Simulation summary

Compound	Symmetry	Theory	Remark	Computed electronic band gap [eV]	expt.
Na3AsS4	#217	HSE06	-	2.69	-
VCrMgO4	#74	HSE06	-	2.66	-
chalcopyrite AlLiTe2	-	HSE06	-	3.08	-
Zn2SeS	#160	HSE06	-	2.62	-
high-temperature LiBH4	-	HSE06	-	8.13	-
AuYS2	#166	HSE06	-	2.87	-
CaZrB2O6	#148	DD-r2SCANH with spin-orbit coupling	-	8.02	-
Sr3LaC2N4F5	#8	HSE06	-	5.42	-
Li2S2O7	#62	evGW0	-	10.48	-
alpha-PbO2-type GeO2	-	r²SCAN	-	2.81	GeO2 (rutile, P42/mnm): band gap 4.6 eV
Zn3HgSe4	#31	HSE06	-	1.61	-
NiGeO2	Pnma	HSE06	-	3.15	-
Mg2TeSe	#160	HSE06	-	2.61	-
Ba3NiRuIrO9	P-3m1	r²SCAN	without spin-orbit coupling	0.00	-
chalcopyrite GaAgSe2	-	r2SCAN+rVV10	-	0.84	band gap 1.83 eV
AgIn3Sb2Te2	C2	HSE06	-	0.51	-
MoVLiO6	#8	HSE06	-	4.19	-
Be2C	Fm-3m	HSE06	-	1.91	-
Ag2O3	#43	r²SCAN	-	0.71	-
KZnP	P63/mmc	HSE06	-	1.67	-
Zn3Al2Te6	R3	HSE06	-	2.46	-
ZrGaNaO4	#26	HSE06	-	4.57	-
Cu4Pd	#84	r²SCAN	-	0.00	-
MgBeTe2	I-42d	r2SCAN+U	-	2.58	-